Computed values

We ran DFT (r2SCAN) on rhombohedral Zr10Te11 in R3m and found that its magnetic moment is 0.0 Bohr magnetons per atom. We ran DFT (r2SCAN) on hexagonal BaNaSb in P-62m and found that its magnetic moment is 0.0 Bohr magnetons per atom. When tetragonal WTi4Ge3 in I4/mcm is calculated with DFT (r2SCAN), the magnetic moment is 0.0 Bohr magnetons per atom. When monoclinic WZnPbCaO6 in Pc is calculated with r2SCAN+rVV10, the magnetic moment is 0.0 Bohr magnetons per atom. We ran DFT (r2SCAN) on Mn2Co2Ni2SnGe in P-4m2 and found that its magnetic moment is 1.2 Bohr magnetons per atom. When cubic RuMg15S16 in Im-3m is calculated with r2SCAN+rVV10, the magnetic moment is 0.0 Bohr magnetons per atom. We ran DFT (r2SCAN) on Sc4Hf3Zr2C6N2HF in R3m and found that its magnetic moment is 0.0 Bohr magnetons per atom. We ran DFT (r2SCAN) on CaCu4Zn5In2 in P4/mbm and found that its magnetic moment is 0.0 Bohr magnetons per atom. In the lab, ZnO (P63mc) shows a saturation moment per atom of 0.0045 μB (298 K, defect-induced magnetism, 480 nm thick film, maximum versus thickness; bulk is diamagnetic, SQUID magnetometry). We ran hybrid DFT (HSE06) on trigonal ZnO in P3m1 and found that its magnetic moment is 0.0 Bohr magnetons per atom. When orthorhombic Al2MoTiSi2 in F222 is calculated with DFT (r2SCAN), the magnetic moment is 0.0 Bohr magnetons per atom. When Sr15Ti16TeO48 in Fmm2 is calculated with hybrid DFT (HSE06), the magnetic moment is 0.0 Bohr magnetons per atom. We ran DFT (r2SCAN) on monoclinic RhCaO3 in P2_1/m (remark: the magnetic order is undecided) and found that its magnetic moment is 0.2 Bohr magnetons per atom.